Q: What does rev-vdW-DF2 give for an ordered monolayer of the alcohol C4H10O (R-OH → RO* + ½ H2, R = butyl) on Pt(111) (clean surface) (4.28 × 10¹⁴ molecules/cm², 2 per cell)?
A: The number of gauche bonds in the tails is 1 per cell, the mean number of bonds to the surface is 1 per molecule and the mean bond length from the molecule's O to the surface's Pt is 2.01 Å.